B3LYP-D4/C-PCM gives the fourth transition state in the aqueous cleavage of the Si-N bond of Si(NH2)(OH)2-NH2 (a cluster model of silicon nitride) by HF with H3PO4 (3 further explicit waters, etchant at 1 mol/L, its parts already together, associative path; at this point: Si-N breaks) an internuclear distance of the scissile Si–N bond to the leaving group of 3.026 Å and a modulus of the imaginary frequency ω_i of 181 cm-1.
B3LYP-D4/C-PCM predicts that the third transition state in the aqueous cleavage of the Si-N bond of Si(SiH3)(NH2)2-NHSiH3 (a cluster model of silicon-rich nitride) by HF with H3O⁺ (3 further explicit waters, etchant at 1 mol/L, its parts already together, associative path; at this point: Si-F forms and 2 H transfers) has an internuclear distance of the scissile Si–N bond to the leaving group of 1.747 Å, a modulus of the imaginary frequency ω_i of 166 cm-1, a d(Si–F) of the forming bond of 2.281 Å and a ∠(incoming group···central atom–leaving group) of 177 °.
B3LYP-D4/C-PCM gives the first intermediate on the Si–N cleavage pathway for HF2⁻ attack on the SiN_x model cluster Si(NH2)2(OH)-NHSiH3 in water (6 further explicit waters, etchant at 1 mol/L, associative path; at this point: adduct) an internuclear distance of the scissile Si–N bond to the leaving group of 1.736 Å, a Si-F bond length (entering group) of 1.727 Å and a bond angle between the newly attached and departing groups of 91 °.
B3LYP-D4/C-PCM predicts that the earliest transition state on the aqueous hydrolysis path by water for the Si-N bond of the silicon nitride cluster Si(NH2)2(OH)-NHSiH3 (6 further explicit waters, in pure water, associative path; at this point: Si-O forms) has an internuclear distance of the scissile Si–N bond to the leaving group of 1.724 Å, a modulus of the imaginary frequency ω_i of 140 cm-1, a d(Si–O) of the forming bond of 2.364 Å and a ∠(incoming group···central atom–leaving group) of 84 °.
B3LYP-D4/C-PCM predicts that the first transition state in the aqueous cleavage of the Si-N bond of SiF3-N(CH3)SiH3 (a cluster model of SiCN) by H3PO4 (3 further explicit waters, etchant at 1 mol/L, associative path; at this point: Si-O forms) has an internuclear distance of the scissile Si–N bond to the leaving group of 1.687 Å, a modulus of the imaginary frequency ω_i of 111 cm-1, a d(Si–O) of the forming bond of 2.352 Å and a ∠(incoming group···central atom–leaving group) of 81 °.
B3LYP-D4/C-PCM predicts that TS1 of aqueous Si-N scission by OH⁻ (silicon nitride modeled as the cluster Si(NH2)3-NH2) (6 further explicit waters, etchant at 1 mol/L, associative path; at this point: Si-O forms) has an internuclear distance of the scissile Si–N bond to the leaving group of 1.767 Å, a modulus of the imaginary frequency ω_i of 107 cm-1, a d(Si–O) of the forming bond of 2.557 Å and a ∠(incoming group···central atom–leaving group) of 178 °.
B3LYP-D4/C-PCM gives TS1 of aqueous Si-N scission by H2PO4⁻ (silicon nitride modeled as the cluster Si(NH2)2F-N(SiH3)2) (3 further explicit waters, etchant at 1 mol/L, associative path; at this point: Si-O forms and H transfer) an internuclear distance of the scissile Si–N bond to the leaving group of 1.723 Å, a modulus of the imaginary frequency ω_i of 94 cm-1, a d(Si–O) of the forming bond of 2.350 Å and a ∠(incoming group···central atom–leaving group) of 81 °.
B3LYP-D4/C-PCM predicts that the first intermediate on the Si–N cleavage pathway for HF2⁻ attack on the SiN_x model cluster SiF3-N(SiH3)2 in water (6 further explicit waters, etchant at 1 mol/L, associative path; at this point: adduct) has an internuclear distance of the scissile Si–N bond to the leaving group of 1.731 Å.
B3LYP-D4/C-PCM predicts that the second intermediate in the aqueous cleavage of the Si-N bond of SiF3-NHBH2 (a cluster model of SiBN) by water (helped by H3PO4) (3 further explicit waters, etchant at 1 mol/L, associative path; at this point: adduct) has an internuclear distance of the scissile Si–N bond to the leaving group of 1.747 Å, a Si-O bond length (entering group) of 1.696 Å and a bond angle between the newly attached and departing groups of 125 °.
B3LYP-D4/C-PCM gives the sixth transition state in the aqueous cleavage of the Si-N bond of Si(NH2)2(OH)-NHSiH3 (a cluster model of silicon nitride) by water (6 further explicit waters, in pure water, associative path; at this point: Si-N breaks) an internuclear distance of the scissile Si–N bond to the leaving group of 2.390 Å and a modulus of the imaginary frequency ω_i of 155 cm-1.
B3LYP-D4/C-PCM gives the second transition state in the aqueous cleavage of the Si-N bond of SiF2-NH in the ring SiF2NH(SiH2NH) (a cluster model of silicon nitride) by F⁻ (3 further explicit waters, etchant at 1 mol/L, associative path; at this point: H transfer) an internuclear distance of the scissile Si–N bond to the leaving group of 1.740 Å and a modulus of the imaginary frequency ω_i of 450 cm-1.
B3LYP-D4/C-PCM predicts that the second transition state in the aqueous cleavage of the Si-N bond of Si(OSi(OH)3)(OH)2-NHSiH3 (a cluster model of nitride with silica on it) by water (helped by NH3) (3 further explicit waters, etchant at 1 mol/L, associative path; at this point: H transfer) has an internuclear distance of the scissile Si–N bond to the leaving group of 1.890 Å and a modulus of the imaginary frequency ω_i of 1085 cm-1.
B3LYP-D4/C-PCM predicts that the second transition state in the aqueous cleavage of the Si-N bond of Si(OSiH3)(NH2)2-NHSiH3 (a cluster model of silicon oxynitride) by HF with H3PO4 (3 further explicit waters, etchant at 1 mol/L, its parts already together, associative path; at this point: H transfer) has an internuclear distance of the scissile Si–N bond to the leaving group of 1.749 Å and a modulus of the imaginary frequency ω_i of 328 cm-1.
B3LYP-D4/C-PCM predicts that the first transition state in the aqueous cleavage of the Si-N bond of SiCl(OH)2-NHSiH3 (a cluster model of nitride with leftover Cl) by HF2⁻ with NH4⁺ (3 further explicit waters, etchant at 1 mol/L, its parts already together, associative path; at this point: Si-F forms and H transfer) has an internuclear distance of the scissile Si–N bond to the leaving group of 1.702 Å, a modulus of the imaginary frequency ω_i of 161 cm-1, a d(Si–F) of the forming bond of 2.394 Å and a ∠(incoming group···central atom–leaving group) of 77 °.
ωB97X-D3(BJ) gives the gas-phase protolysis SiHCl2NH2 + NH3 → SiCl2(NH2)2 + H2 a r_Si–N (new bond in product 1) of 1.69 Å, a MBO of the newly formed Si–N bond in product 1 of 1.29, a q_Si (Hirshfeld, product 1) of 0.42 e, a distance between the two newly bonded H atoms in the second product of 0.76 Å and a Mayer bond order (MBO) of the H–H bond formed in the second product of 1.00.
B3LYP-D4/C-PCM predicts that TS2 for cleavage of the Si–N bond of Si(OH)3–NHSi(OH)3 (silicon nitride cluster model) by aqueous H3PO4 (3 further explicit waters, etchant at 1 mol/L, associative path; at this point: H transfer) has an internuclear distance of the scissile Si–N bond to the leaving group of 1.951 Å and a modulus of the imaginary frequency ω_i of 692 cm-1.